First-principles data

K2Li2SrP2 in R-3m | PBEsol | bulk modulus 9 GPa
LiZrRuBi in F-43m | PBEsol | bulk modulus 132 GPa
NaLi3Cl3Br in Pm-3m | PBEsol | bulk modulus 31 GPa
CrAu3 in Pm-3m | PET-OMat-S (machine-learned potential) | bulk modulus 118 GPa
Hf4Mo in R-3m | PBEsol | bulk modulus 129 GPa
Sc3CuRh2Ga3 in P-62m | PET-OMAD-S (machine-learned potential) | bulk modulus 109 GPa
Zr3TiTe8 in R-3m | rVV10 | bulk modulus 28 GPa
Ag2SeI4 in I4/m | optB88-vdW | bulk modulus 16 GPa
CGeSi8 in R3m | PET-MAD-S 1.6 (machine-learned potential) | bulk modulus 97 GPa
Ca2Mg2AsSe2Cl in Imm2 | PBEsol | bulk modulus 48 GPa
Cs2S2O5 in P1 | SevenNet-l3i5 (machine-learned potential) | bulk modulus 12 GPa
PbGaAlSe4 in P4/nbm | PBEsol | bulk modulus 38 GPa